According to r2SCAN shifted to the HSE06 gap+SOC, Li₅O₅Pa [C2/m] has a direct optical absorption onset E_onset at 1 μm⁻¹ of 4.97 eV, a computed onset energy in excess of the band gap Eg of 0.26 eV, a direct optical absorption onset E_onset at 10 μm⁻¹ of 5.99 eV, a direct absorption coefficient at 589 nm of 0.00 per μm and an ideal solar conversion efficiency of a 0.5 micron thick PV cell without phonon-assisted absorption of 0.0 %.